Calculations on CdAs (Pbca) with PBEsol yield a volume of 23.2 Å³/atom.